DFT results

Ti2NbMoN4 in P3m1 by SevenNet-l3i5 (machine-learned potential) → B_0 284 GPa
Sr3SeTe2 in P-6m2 by PET-OMat-S (machine-learned potential) → B_0 34 GPa